According to PBE, Cr(OH)3 (P31m) has a largest atomic magnetic moment of 2.43 μB, a μ_0M_s of 0.60 T and an energy change from FM to the most stable non-FM ordering of 0.0 meV per magnetic atom.
At the r2SCAN+U level, ZnMnFeF6 (P42nm) shows a largest atomic magnetic moment of 4.23 μB, a μ_0M_s of 0.00 T and an energy change from FM to the most stable non-FM ordering of -9 meV per magnetic atom.
At the r2SCAN+U level, V5F12 (C2) shows a largest atomic magnetic moment of 2.23 μB, a μ_0M_s of 0.40 T and an energy change from FM to the most stable non-FM ordering of -21.7 meV per magnetic atom.
According to r2SCAN, AgCrZrS4 (Imma) has a largest atomic magnetic moment of 2.78 μB, a μ_0M_s of 0.00 T and an energy change from FM to the most stable non-FM ordering of -8 meV per magnetic atom.